DFT results

Task: estimate the r2SCAN result for the (1 0 0) surface plane of tetragonal SnGe4Si (space group I-4m2, No. 119) (4.1 Å thick hydrogen-passivated film).
Answer: calculated electronic band gap 1.7 eV